Calculated properties

amorphous Ga65In27Zn8 oxide by r²SCAN with HSE06's shift (remark: a learned potential made the glass) -> n (λ = 633 nm) 1.973
tin zinc gallium oxide glass (Zn/(Sn+Zn+Ga) = 0.4, Ga/(Sn+Zn+Ga) = 0.18) by r²SCAN with HSE06's shift (remark: a learned potential made the glass) -> n (λ = 633 nm) 2.040
Zn/Sn-doped In₂O₃ glass (7 cation % Zn and 6 cation % Sn) by r²SCAN with HSE06's shift (remark: a learned potential made the glass) -> n (λ = 633 nm) 2.139
amorphous Zn57Zr27W10Ga6 oxide by r²SCAN with HSE06's shift (remark: a learned potential made the glass) -> n (λ = 633 nm) 2.067